Computed values

When BaN6 in Fddd, orthorhombic is calculated with SevenNet-0 (machine-learned potential), the formation energy is -0.28 eV/atom. Experiment gives BaN6 (P21/m) a formation enthalpy of -22.2 kJ/mol (298 K).